## amorphous Si3N4 surface bearing 4.3 fluorine atoms and 4.3 NH groups per square nanometer, etch step (*N)2SiF2 + H(g) → (*N)SiHF2 + *N• (H• breaking the Si-N back bond, from the Si side; once the site has reacted with 1 HF), 1.16 nm² cell, site where one silicon atom initially has bonds of 1.58 and 1.58 Å to fluorine and 1.72 and 1.74 Å to nitrogen and loses the 1.74 Å bond
r2SCAN+rVV10 results
remark: its edge-sharing tetrahedra may be unusually reactive; one patch of a glass that a learned potential made; one site of one small amorphous model; the surface is metastable, as it has a lower form
highest occupied level of the slab (after the step, with any gaseous product gone, relative to vacuum): -6.31 eV
lowest unoccupied level of the slab (after the step, with any gaseous product gone, relative to vacuum): -5.60 eV
change in the cell's outward dipole (after the step, with any gaseous product gone, from the surface before the step): -0.03 e Å